Simulation summary

crystal, space group, case, functional, remark, result, experiment
a single Rh adatom on Rh(111) under 3% of biaxial compression, -, -, transition-state theory on RPBE with PBEsol's prefactor, "not checked against measurements; only a scale, as the barrier is under 3 kT", "rate constant k_hop(400 °C) per path, easiest direction 1.7e+11 s⁻¹", -
C, Fd-3m, "Zn migration by the interstitial mechanism, path: the lowest for long-range travel, charge +2", PBEsol, the same calculation in r2SCAN missed its lab check, "migration volume (positive if pressure raises the barrier) 1.3 Å3; slope of migration energy vs. tensile biaxial strain in the (001) plane -64 meV/%; minimum strain derivative of the migration barrier over orientations, uniaxial stress along [110] (tensile strain positive) -140 meV/%; upper limit over orientations of the slope of hopping barrier versus tensile strain, uniaxial loading along [110] 77 meV/%", -
FSG (SiOF) with 7 at.% F (modeled as Si36F8O68), -, "one NO molecule, permeation bottleneck of one glass cell, within a ring comprising 7 silicon and 7 oxygen atoms, nearest atom of the undisturbed matrix 2.09 Å from the centre, shortest contact 2.61 Å, O to O", PBE0-D3(BJ) on r2SCAN+rVV10 geometries, not checked against measurements; the glass is a bond-switching model; the search can miss sites where the gas takes an electron or reacts, "energy barrier for permeation from the gas phase to the highest saddle point on the most favourable path through the glass 0.59 eV; E_TS − E_min for diffusion (TS: highest point of the easiest path through the glass, min: lowest-energy site) 0.80 eV", -
added Ru atom in a-Si2N2O, -, "for q = 0, averaged over cells with only the lowest-energy site of each counted", DD-PBE0 on r2SCAN geometries, not checked against measurements; a learned potential made the glass; the guest binds to a flaw of the glass in some cells; the glass settled further in some cells, formation energy with μ_Ru set to the energy of an isolated Ru atom -2.92 eV, -
the reaction CHCHC* + O* → CCHC* + OH* on Ru(0001), -, -, rev-vdW-DF2, -, transition-state C–H bond length for the bond being broken 1.53 angstrom; r(H···O) of the newly forming bond in the transition structure 1.27 angstrom; magnitude of the imaginary frequency at the transition state in the rigid-slab approximation 1680 1/cm; net Bader charge of the adsorbate at the transition state -1.56 e; change in forward activation energy on including zero-point energy -0.17 eV, -
β-Si3N4, -, "(C_N + C_N) complex, charge -1, spin 1/2, on the N site with 3 Si at a mean 1.73 Å and the N site with 3 Si at a mean 1.73 Å, about C3h symmetry, nucleus: N with 3 Si at 1.70 to 1.74 Å, 2.89 Å from the atom with the most spin, mean of 3 alike", r2SCAN on HSE06 geometries, this charge is never the stable one; in a test radical the isotropic part was over 25% off the all-electron value, a_iso(¹⁴N) -2.12 MHz; b(¹⁴N) in A∥ = a + 2b 0.35 MHz, -
gas-phase reaction Te(tBu)2 + H2O → Te(tBu)(OH) + isobutane, -, -, r2SCAN-D4//PBE0-D3(BJ), not checked against measurements, ΔH(298 K) of reaction 8.8 kJ mol⁻¹, -
gaseous HfI2, -, name: hafnium diiodide, ωB97X-D3(BJ), -, harmonic vibrational frequency of mode 1 of 4 (ascending order) 16 1/cm; harmonic vibrational frequency of mode 2 of 4 (ascending order) 19 1/cm; harmonic vibrational frequency of mode 3 of 4 (ascending order) 172 1/cm; harmonic vibrational frequency of mode 4 of 4 (ascending order) 247 1/cm, -
Ti2Cd, I4/mmm, r2SCAN structure, HSE06, -, Sharvin conductance per unit area through the (001) plane 0.214 ×10¹⁵ S/m²; Sharvin conductance per unit area through the (100) plane 0.342 ×10¹⁵ S/m²; Sharvin conductance per unit area through the (110) plane 0.368 ×10¹⁵ S/m²; Sharvin conductance per unit area through the (101) plane 0.341 ×10¹⁵ S/m²; Sharvin conductance per unit area through the (111) plane 0.368 ×10¹⁵ S/m², -
bare W(110) against amorphous Si3N4 having 4.3 NH2 and 4.3 NH sites per nm², -, "initial uptake of MoCl5 after the inhibitor 1,3-dimethylimidazol-2-ylidene (100 Pa; a full layer wherever it stays), precursor supplied at 10 Pa", transition-state theory on r2SCAN+rVV10 (no better than guessing on published processes), "this method missed its lab check on sticking probabilities; first steps on ideal surfaces, not a film's selectivity; one patch of a glass that a learned potential made; the slab has a lower form; this approach missed its lab check on selectivity; uptake on Si3N4 may be too high; uptake on W(110) may be too high", log10(R_W(110)/R_Si3N4) for uptake at 250 °C 0.0; log10(R_W(110)/R_Si3N4) for uptake at 400 °C 0.1; log10(R_W(110)/R_Si3N4) for uptake at 550 °C 0.5, -
one titanium atom incorporated at the ruthenium lattice site 2.2 Å below the ruthenium/silicon-terminated (110) surface of RuSi with the CsCl-type structure, -, -, rev-vdW-DF2, this method missed its lab check on pure metals, Ti_Ru defect formation energy with chemical potentials from solid Ti and solid Ru 0.29 eV; segregation energy E_seg with respect to the same type of site at a depth of 4.2 Å (negative if this site is favoured) -0.61 eV, -
vapor-phase SnCl2(C2H4) splitting into neutral SnCl2 and C2H4 fragments, -, -, PBE0-D3(BJ)//ωB97X-D3(BJ), not checked against measurements, dissociation energy at 0 K 0.38 eV, -
bare MgO(100), -, "Cl atom (bonded to Mg of the surface) of reacted SiMe3Cl (split into C3H9Si (on O) and Cl (on Mg)), coverage 0.71 per nm²", r2SCAN ΔSCF on r2SCAN+rVV10 geometries, "its lab check passed, but had no case like this; other products may be lower", "Cl 2p3/2 binding energy (referenced to the vacuum level of the adsorbate-free surface, calibrated to one measured line) 201.14 eV", -
"polar orthorhombic (Pca21) Hf0.5Zr0.5O2 with Y on 12.5% of the cation sites, Ge on 6.25% of the cation sites and compensating vacancies on 3.12% of the O sites", -, "stress-free, one quasi-random Hf13Zr13Y4Ge2O62 cell", HSE06, not checked against measurements, average high-frequency dielectric constant ε_∞ 4.35, -
NiSi(011) surface, Pnma, "outer planes as cut: Si2/Si2/Ni2/Ni2 at depths of 0.0/1.0/1.7/2.1 Å, axes: 5.2 × 3.4 × 5.6 Å", optB88-vdW//rev-vdW-DF2, not checked against measurements; the surface reconstructs far from this termination, work function 4.6 eV, NiSi (Pnma): work function = 4.82 eV
added Ru atom in a-Cu50Ta50, -, "largest-void insertion with ionic relaxation, mean of the per-site values", r2SCAN, not checked against measurements; a learned potential made the glass, solution energy relative to bulk Ru 0.09 eV, -
TiTaN2, I4_1/amd, "vacancy-mediated Ru diffusion, ordered alloy, substitutional on the N site, paired with a N vacancy", RPBE on r2SCAN geometries, not checked against measurements, "E_b(solute–vacancy), with E_b > 0 for attraction 0.65 eV", -
Ge, -, "S_Ge, charge state +1, 1 unpaired electron, free-carrier scattering neglected, defect concentration 1 × 10²⁰ cm⁻³", HSE06 (partly with r2SCAN force constants) + T-matrix and Boltzmann transport, "the same calculation in r2SCAN missed its lab check on dopants that give free carriers; leaves out scattering by the defect's spin or reorientation; from a small supercell, whose images affect the defect strongly", "average phonon-defect relaxation rate 1/τ at 0.5 THz, force-constant change only 0.24 ns⁻¹; average phonon-defect relaxation rate 1/τ at 1 THz, force-constant change only 5.4 ns⁻¹; average phonon-defect relaxation rate 1/τ at 1.5 THz, force-constant change only 59 ns⁻¹; average phonon-defect relaxation rate 1/τ at 2 THz, force-constant change only 89 ns⁻¹; average phonon-defect relaxation rate 1/τ at 3 THz, force-constant change only 41 ns⁻¹; average phonon-defect relaxation rate 1/τ at 4 THz, force-constant change only 130 ns⁻¹", -
monoclinic (P21/c) HfO2 with In on 18.8% of the cation sites and compensating vacancies on 4.69% of the O sites, -, "stress-free, one quasi-random Hf26In6O61 cell", r2SCAN+rVV10, -, "effective number of nearest neighbors of In 5.8; d_mean(In), bond length 2.158 angstrom; effective number of nearest neighbors of Hf 6.5; d_mean(Hf), bond length 2.119 angstrom; effective number of nearest neighbors of O 3.4; d_mean(O), bond length 2.126 angstrom", -
alpha-Al2O3, -, "Zr_Al, charge -1, spin 1, about C3 symmetry, nucleus: Al with 6 O at 1.82 to 2.01 Å, 3.45 Å from the atom with the most spin, mean of 3 alike", PBEsol on HSE06 geometries, the isotropic part lacks core polarization, a_iso(²⁷Al) 11.4 MHz; axial hyperfine coupling constant b of ²⁷Al with A∥ = a + 2b 0.62 MHz, -
bare RuAl(110) surface, -, "F atom (bonded to B, and to Al of the surface) of intact adsorbed BF3, adsorbate coverage of 1.00 per nm²", PBEsol ΔSCF on r2SCAN+rVV10 geometries, "its lab check passed, but had no case like this", BE(F 1s) relative to the Fermi edge with single-line experimental calibration 685.88 eV, -
a-SiO2 (4.1 OH/nm²), -, "C atom (in C4H10OSi; bonded to 2 H and 2 C) of the adsorbed product of the step O-H* + O-Si(nPr)(OMe)2* → (O)2Si(nPr)(OMe)* + MeOH (earlier: Si(nPr)(OMe)3 binds at O-H and loses OMe as MeOH), adsorbate coverage of 0.69 per nm²", PBEsol ΔSCF on r2SCAN+rVV10 geometries, "not checked against measurements; one small patch, and a learned potential made the glass; the surface is metastable, as it has a lower form; the product may have lower forms", core-level C 1s binding-energy shift (relative to C bonded to 2 H and 2 C in gaseous Si(nPr)(OMe)3) 0.21 eV, -
Si, -, "Sc_i, charge +2, spin 1/2, about C3v symmetry, nucleus: Si with 4 Si at 2.35 to 2.47 Å and 1 Sc at 2.77 Å, 2.77 Å from the atom with the most spin, mean of 3 alike", DD-PBE0 on HSE06 geometries, -, net unpaired spin inside the atomic Voronoi polyhedron 0.025 electrons, -
gaseous Os(OH)2, -, name: dihydroxoosmium, B2GP-PLYP-D3(BJ)//ωB97X-D3(BJ), "not checked against measurements; a ground state's spin is unsure; not a one-electron transition, so may not be a spectrum's first strong band", vertical IE 8.28 eV, -